{"formula": "interstitial O defect in the near-interface region of an amorphous Al₂O₃/bixbyite In₂O₃(001) stack", "case": "2.7 Å into the amorphous Al2O3 from interface 2, bonded to 1 Al + 1 In + 1 O at charge +2, bonded to 3 Al at charge -2", "xc": "DFT-HSE06", "remark": "one site in one model; one charge is only metastable; the defect moves or rebonds away from this site; its depth differs with its charge; this method missed its lab check", "charge-transition level (0/-1) above the valence band edge of bixbyite In₂O₃ [eV]": 2.86, "transition level below conduction band of bixbyite In2O3 (0/-1) [eV]": -0.26, "E(0/-1) − EV, with EV of amorphous Al₂O₃ [eV]": 2.51, "(0/-1) charge transition level below the CBM of amorphous Al₂O₃ [eV]": 2.93}